Calculated properties

(2×1)-reconstructed Si(100) surface with each dimer atom capped by one F, surface Si atom (bonded to F and 2 Si, and to O of the adsorbate; 1.4 Å below the adsorbate-free surface's top heavy atom) beside reacted CO2 (inserted into a surface Si-Si bond), areal coverage of 0.85 per square nanometer by PBEsol ΔSCF on r²SCAN+rVV10 geometries (remark: other products may be lower) → BE(Si 2p3/2) relative to E_vac of the surface prior to adsorption (single-line experimental calibration) 107.47 eV, XPS chemical shift of Si 2p3/2 from the substrate component 1.84 eV
adsorbate-free β-Si3N4(10-10), surface Si atom (bonded to 3 N, and to Cl of the adsorbate; 0.4 Å above the adsorbate-free surface's top heavy atom; Si-N 1.68 to 1.73 Å, Si-adsorbate Cl 2.20 Å) beside reacted ZrCl4 (split into Cl2Zr (on N and Si) and 2 × Cl (on Si)), areal coverage of 0.76 per square nanometer by HSE06 ΔSCF on r²SCAN+rVV10 geometries (remark: its lab check passed, but had no case like this; other products may be lower) → BE(Si 2p3/2) relative to E_vac of the surface prior to adsorption (single-line experimental calibration) 108.73 eV, XPS chemical shift of Si 2p3/2 from the substrate component 1.30 eV